Simulation summary

Calculations on the (001) surface plane of Hg1 K1 Se1 (C2/m) (14.5 Å film) with rSCAN (remark: doubtful: it includes the strain energy of another functional's geometry) yield a surface energy σ of 0.16 J/m2.

With r2SCAN, we obtain for the (110) surface of TiNbRu2 (P4/mmm) (10.8 Å film) a surface energy σ of 2.40 J/m2.

Calculations on the (100) surface plane of B2 Ba2 Co1 O6 (C2/m) (8.3 Å film) with PBEsol (remark: not the ground state) yield a surface energy σ of 0.65 J/m2.

With r²SCAN+D3(BJ)-ATM, we obtain for the (110) surface plane of Cd2 Sr1 (Imma) (8.5 Å film) a surface energy σ of 0.86 J/m2.